zeta-Nb2O5, Fe-on-Nb substitution (Fe_Nb); DD-RSH-CAM (remark: this charge state isn't settled); distance from the Fe atom to its nearest neighbour, O (charge -2) 1.91 Å; displacement of the Fe atom from the lattice site (charge -2) 0.11 Å; distance from the Fe atom to its nearest neighbour, O (charge -3) 1.99 Å; displacement of the Fe atom from the lattice site (charge -3) 0.10 Å